Formula & Space group & System & Theory & Remark & Phononic part of the thermal conductivity for heat flow along the crystallographic a axis [W/m·K] & b-axis lattice thermal conductivity [W/m·K] & Lattice thermal conductivity along [001] [W/m·K] \\
\hline
Ca4Al2Si2O11 & C2 & at 600 K & r2SCAN meta-GGA & - & 2.6 & 2.2 & 2.5 \\
tetragonal Cu2MnAlSe4 & I-4 & at 300 kelvin & r2SCAN meta-GGA & metallic, and in good metals electrons carry most of the heat; the lattice part leaves out scattering by electrons, so may be too high & 6.8 & 6.8 & 7.3 \\